With WC, we obtain for TaWN2 (space group Cmc21) a DOS near E_F (about ±0.2 eV) of 0.406 states/eV per atom.
Calculations on Si2Al (space group P4/mmm, no. 123) (cell parameters taken from Ga2Al) with HSE yield a DOS near E_F (about ±0.2 eV) of 0.425 states/eV per atom.
With TPSS, we obtain for Mg2Ni3W (space group P4/mmm, no. 123) a DOS near E_F (about ±0.2 eV) of 0.580 states/eV per atom.
With GGA-PBEsol, we obtain for Ti4PtZn (space group Cmmm) (on the lattice of Hf4PtZn) a DOS near E_F (about ±0.2 eV) of 0.981 states/eV per atom.
With AM05, we obtain for MoTa2CO2 (space group Pm, no. 6) (cell parameters taken from Ta2MoCN2) a DOS near E_F (about ±0.2 eV) of 0.607 states/eV per atom.
With HSE, we obtain for Cu3CdO4 (space group R3m, no. 160) a DOS near E_F (about ±0.2 eV) of 0.631 states/eV per atom.
With MGGAC, we obtain for Sn2Cu2Ca (space group C2/m, no. 12) a DOS near E_F (about ±0.2 eV) of 0.337 states/eV per atom.
Calculations on CuPdV2S4 (space group P-3m1, no. 164) with DFT-LDA yield a DOS near E_F (about ±0.2 eV) of 0.428 states/eV per atom.
Calculations on CrB-type YGe with GGA-PBEsol yield a DOS near E_F (about ±0.2 eV) of 0.488 states/eV per atom, an average electron speed at the Fermi level of 4.774 10⁵ m/s, a modulus of rigidity (Hill average) of 59.10 GPa, a VRH Young's modulus of 144.6 GPa, a ν_H of 0.224 and a longitudinal sound speed in the polycrystalline material of 5.219 km s⁻¹.
Calculations on ZnLiAu4Cd2Ba2 (space group C222, no. 21) with GGA-PBEsol (remark: doubtful) yield a DOS near E_F (about ±0.2 eV) of 0.421 states/eV per atom.
Calculations on AgAuCuSbSe4 (space group P222) with MGGAC yield a DOS near E_F (about ±0.2 eV) of 0.671 states/eV per atom.
Calculations on LaLi2S3 (space group P-3m1, no. 164) with r²SCAN yield a DOS near E_F (about ±0.2 eV) of 0.758 states/eV per atom.
Calculations on MoLaRa2O6 (space group Fm-3m, no. 225) (-1.5% equibiaxial strain in (001), other strain components zero) with HSE yield a DOS near E_F (about ±0.2 eV) of 0.312 states/eV per atom, an energy relative to the unstrained structure of 7.921 meV/atom and a direction-averaged in-plane stress σ_ip (positive for tension) of -5.461 GPa.
With r²SCAN, we obtain for BaPdAlSi2 (space group I-4m2) a DOS near E_F (about ±0.2 eV) of 0.278 states/eV per atom, an intraband plasma frequency ω_p (isotropic average) of 4.137 eV, an unscreened plasma energy in the basal plane of 4.539 eV, an intraband plasma energy for polarisation parallel to the c axis of 3.186 eV, a mean ρ_0 × λ over crystal directions of 20.72 10⁻¹⁶ Ω m² and a (ρλ)_ab of 18.17 10⁻¹⁶ Ω m².
Calculations on Pd2NbHf3 (space group P4mm, no. 99) with r2SCAN+rVV10 yield a DOS near E_F (about ±0.2 eV) of 0.604 states/eV per atom.
With GGA-PBEsol, we obtain for NbMgSb (space group P4/nmm, no. 129) a DOS near E_F (about ±0.2 eV) of 0.858 states/eV per atom, an intraband plasma frequency ω_p (isotropic average) of 2.827 eV, an unscreened plasma energy in the basal plane of 3.151 eV, an intraband plasma energy for polarisation parallel to the c axis of 2.029 eV, a mean ρ_0 × λ over crystal directions of 16.72 10⁻¹⁶ Ω m² and a (ρλ)_ab of 14.10 10⁻¹⁶ Ω m².